Computed values

orthorhombic intermetallic Ti4PdAg (Cmmm)
functional: DFT-r2SCAN
volume: 16.5 Å³ per atom

hexagonal intermetallic ScPdGa (P-6m2)
functional: DFT-PBEsol
ρ_0λ averaged over transport directions: 12.23 10⁻¹⁶ Ω m²
ρλ figure of merit for basal-plane transport: 16.07 10⁻¹⁶ Ω m²
c-axis resistivity scaling figure of merit (ρ_0λ): 8.276 10⁻¹⁶ Ω m²
Poisson's ratio (Hill): 0.334
longitudinal sound velocity v_l (polycrystalline): 4.821 km/s
polycrystalline shear wave velocity: 2.406 km/s

K2HOCl (P21/m), +2% uniaxial strain along [001]
functional: DFT-PBEsol
static dielectric constant ε_0: 7.0

orthorhombic yttrium copper tin sulfide (YCuSnS3) (Ama2)
functional: DFT-r2SCAN
harmonic average of the effective mass of holes over crystal directions: 0.825 m_e
polycrystalline shear modulus in the Voigt-Reuss-Hill approximation: 22.94 GPa
Hill Young's modulus E_H: 58.53 GPa
Poisson's ratio (Hill): 0.276
longitudinal sound velocity v_l (polycrystalline): 4.009 km/s
polycrystalline shear wave velocity: 2.231 km/s

tetragonal strontium gallium nitride (SrGaN) (P4/nmm), -3% [100] uniaxial strain
functional: DFT-HSE06
volume: 18.4 Å³ per atom

BaSr3Hf4O12 (P4/mmm)
functional: MACE-MPA-0 (machine-learned potential)
bulk modulus B_0: 163 GPa

tetragonal Sc4BiSb3Te4 (I4mm)
functional: DFT-r2SCAN
E_form: -0.92 eV atom⁻¹

monoclinic silver aluminum sulfide (AgAlS2) (C2)
functional: DFT-HSE06
remark: doubtful: it includes the strain energy of another functional's geometry
E_form: -0.80 eV atom⁻¹

tetragonal intermetallic ZrTiZn (P4/mmm)
functional: DFT-HSE06
E_form: -0.15 eV atom⁻¹

FeCo2Pt (P4/mmm)
functional: r²SCAN+SOC
magnetic moment: 1.79 μ_B/atom

tetragonal intermetallic Mg3Y2Sc (P4/mmm)
functional: DFT-HSE06
c33: 63.79 GPa
c44: 50.13 GPa
Poisson's ratio (Hill): 0.238

tetragonal Ga4As2BiP (I-4), -0.8% (110) biaxial strain
functional: GFN1-xTB (tight binding)
remark: without LO-TO splitting
highest phonon wavenumber at q = 0 (without LO–TO splitting): 263 cm-1

tetragonal intermetallic NbVPd2 (P4/mmm)
functional: rMS-RPBEl
E_form: -0.31 eV atom⁻¹

monoclinic Ag2CdGeSe2S2 (C2)
functional: DFT-r2SCAN
harmonic average of the effective mass of holes over crystal directions: 0.292 m_e
max. Γ phonon freq. (computed cell): 360.3 cm-1
energy of mixing ΔE_mix (reference states: Ag2CdGeS4 and Ag2CdGeSe4, both in space group I-42m): 0.645 meV/atom

rhombohedral cesium potassium gold antimonide (Cs3K2AuSb2) (R-3m), (0001) in-plane biaxial strain of +2.4%, no out-of-plane cell relaxation
functional: DFT-PBEsol
elastic strain energy: 5.652 meV/atom
⟨σ_∥⟩ (tension positive): 0.894 GPa

tetragonal BeZnGe2As4 (I-4), -1% [110] uniaxial strain
functional: SevenNet-l3i5+D3(BJ) (machine-learned potential)
elastic strain energy: 0.482 meV/atom
uniaxial tensile stress (negative in compression): -0.740 GPa

rhombohedral Al7P2As5 (R3m)
functional: HISS
conduction-band effective mass: 0.31 m_e

tetragonal cesium silver carbide (CsAgC2) (P4/mmm)
functional: DFT-r2SCAN
calculated band gap E_g: 2.61 eV

trigonal InGa5P5Sb (P3m1), lattice fixed to that of InGa5As5Sb
functional: GFN1-xTB (tight binding)
remark: without LO-TO splitting
highest phonon wavenumber at q = 0 (without LO–TO splitting): 337 cm-1

triclinic AlAsS3Se (P1)
functional: SevenNet-l3i5 (machine-learned potential)
remark: without LO-TO splitting
highest phonon wavenumber at q = 0 (without LO–TO splitting): 414 cm-1

monoclinic KRbCaZn2Se4 (Cm)
functional: r²SCAN+D4
remark: doubtful
harmonic average of the effective mass of holes over crystal directions: 0.806 m_e

cubic aluminum antimonide (AlSb) (F-43m), -1.5% (110) biaxial strain
functional: DFT-r2SCAN
elastic strain energy: 4.905 meV/atom
⟨σ_∥⟩ (tension positive): -1.797 GPa

tetragonal indium aluminum arsenide (In2Al3As5) (I-4m2), at a pressure of 3 GPa
functional: DFT-PBEsol
remark: without LO-TO splitting
highest phonon wavenumber at q = 0 (without LO–TO splitting): 380 cm-1

tetragonal titanium carbide (Ti4C) (I4_1/amd)
functional: DFT-PBEsol
remark: doubtful
basal-plane ρ_e-ph at 300 K: 192.1 uOhm cm
phonon resistivity ρ_ph parallel to c at T = 300 K: 106.5 uOhm cm
λ_ep: 0.979
electronic mean free path at T = 300 K: 0.959 nm

filled beta-cristobalite-type CsTaN2 (Fd-3m)
functional: PET-OMat-S (machine-learned potential)
volume: 22.5 Å³ per atom

monoclinic Cd2Sn2As2BiSb (C2), +2.4% [100] uniaxial strain
functional: DFT-PBEsol
remark: without LO-TO splitting
highest phonon wavenumber at q = 0 (without LO–TO splitting): 198 cm-1

ZrVAs2 (P63mc)
functional: DFT-HSE06
remark: not the ground state
DOS within ~0.2 eV of E_F: 0.206 states/eV per atom
electron spin polarization in an energy window around E_F: -21.12 %
highest spin magnetic moment among all atomic sites: 2.405 μ_B

orthorhombic Mg4MnSe2Te3 (Imm2)
functional: DFT-r2SCAN
remark: not the ground state; doubtful
harmonic average of the effective mass of holes over crystal directions: 0.569 m_e

tetragonal intermetallic Zr2CuAl2 (P4/mbm)
functional: EAM (force field)
lowest optical-branch frequency at the BZ center (negative for an imaginary mode): -27.51 cm-1

tetragonal Al2SiS (I-42d)
functional: DFT-HSE06
remark: doubtful: it includes the strain energy of another functional's geometry
E_form: -0.42 eV atom⁻¹

rhombohedral rubidium tin arsenide (RbSnAs) (R3m)
functional: MACE-MPA-0 (machine-learned potential)
volume: 33.7 Å³ per atom

monoclinic BaSe2Te (Cc)
functional: DFT-PBEsol
Debye temperature from elastic constants: 144.0 K